Calculated properties

Task: estimate the self-consistent phonons (a learned potential corrected by r²SCAN+rVV10, on DFT's structure as the potential relaxed it when warm) result for Sr5As4 in Cmce (temperature: 300).
Answer: lowest static frequency in the superlattice at 300 K by SCPH in a potential corrected to r2SCAN 16 cm⁻¹, static frequency of the softest mode that doubles the cell at 300 K by SCPH in a potential corrected to r2SCAN 16 cm⁻¹, static frequency of the lowest optical mode at Γ at 300 K by SCPH in a potential corrected to r2SCAN 48 cm⁻¹, static frequency of the lowest optical mode at Γ, if it's polar, at 300 K by SCPH in a potential corrected to r2SCAN 48 cm⁻¹, anharmonicity σ at 300 K by SCPH in a potential corrected to r2SCAN+rVV10 0.21 and volume at 300 K by SCPH in a potential corrected to r2SCAN 29.95 Å³ per atom